Task: estimate the MS2 result for Nb-site Ti (Ti_Nb) (next to 2 Au and 12 Nb) in Nb3Au2 (I4/mmm, tetragonal) (site fraction 1/15) (remark: doubtful: it includes the strain energy of another functional's geometry).
Answer: energy of substitution 0.14 eV

Q: What does DFT (PBEsol) give for the (001) Fe2Pd8Al surface (C2/m, monoclinic) (t_film = 17.4 Å)?
A: The mean nearest-neighbour distance is 2.599 Å, the distance between the top and bottom atomic planes of the slab is 16.60 Å and the minimum distance between any two atoms is 2.464 Å.

Task: estimate the PET-OMat-S (machine-learned potential) result for Zn2Ge2P3Sb (C2).
Answer: mean atomic volume 22.5 A^3/atom

Task: estimate the DFT (PBEsol) result for Ca2CuF8 (C2/m).
Answer: mean atomic volume 12.8 A^3/atom

Q: What does DFT (r2SCAN) give for Ni substituting for Mn (next to 4 Al and 8 Mn) in Mn2FeAl (P4mm) (1 in 16) (remark: doubtful)?
A: The DOS within ~0.4 eV of E_F is 0.688 states/eV per atom, the electron spin polarization in an energy window around E_F is -30.54 %, the net spin magnetic moment per cell is 4.687 Bohr magnetons and the maximum site-projected spin moment is 3.827 Bohr magnetons.

Task: estimate the DFT (r2SCAN) result for Ga substituting for Fe in Heusler FeCo2Ge (Fm-3m) (1 in 8).
Answer: DOS within ~0.4 eV of E_F 0.202 states/eV per atom, net spin magnetic moment per cell 43 Bohr magnetons and maximum site-projected spin moment 3.120 Bohr magnetons

Q: What does PET-OMat-S (machine-learned potential) give for Sr2AgGa (P4/mmm, tetragonal)?
A: The modulus of rigidity (Hill average) is 19.12 GPa, the Young's modulus E in the Hill approximation is 47.01 GPa, the elastic modulus C11 is 48.18 GPa, the elastic modulus C12 is 18.53 GPa, the elastic modulus C13 is 18.50 GPa and the elastic modulus C33 is 53.43 GPa.

Task: estimate the PBEsol+SOC result for BaMnP (P4/nmm, tetragonal).
Answer: magnetic moment 0.52 Bohr magnetons per atom

Task: estimate the r2SCAN-L result for N-site S (S_N) (next to 3 Hf, 1 Sc and 2 Zr) in ScHf2ZrN4 (P2/m, monoclinic) (site fraction 1/16).
Answer: DOS within ~0.4 eV of E_F 0.292 states/eV per atom

Q: What does r2SCAN+D3(BJ) give for a neutral Zn vacancy (V_Zn) in LaSc2Zn (P4/mmm, tetragonal) (cell size N_atoms = 32)?
A: The DOS within ~0.4 eV of E_F is 1.213 states/eV per atom.

Q: What does hybrid DFT (HSE06) give for the (110) InNiSb surface (F-43m, cubic) (t_film = 8.7 Å)?
A: The DOS within ~0.2 eV of E_F is 0.248 states/eV per atom.

Q: What does hybrid DFT (HSE06) give for Li substituting for Ga in YAu2Ga2 (I4/mmm) (1 in 10)?
A: The DOS within ~0.4 eV of E_F is 0.382 states/eV per atom.

Q: What does hybrid DFT (HSE06) give for V6TeSe (Pm-3, cubic)?
A: The E_f is -0.32 eV per atom.

Task: estimate the DFT (r2SCAN) result for neutral antisite Ni on the Ag sublattice (Ni_Ag) in Ni2AgAl3 (P4/mmm, tetragonal) (supercell size: 24 atoms, reference: pure elements).
Answer: formation enthalpy -0.57 eV

Task: estimate the DFT-LDA result for O-site P (P_O) (site 1 of 4) in CaGa4O7 (C2/c, monoclinic) (site fraction 1/14) (remark: doubtful: it includes the strain energy of another functional's geometry).
Answer: energy of substitution 5.92 eV

Task: estimate the SCAN+rVV10 result for the (101) Ti2Ge surface (I4/mcm, tetragonal) (t_film = 7.8 Å).
Answer: WF 3.76 eV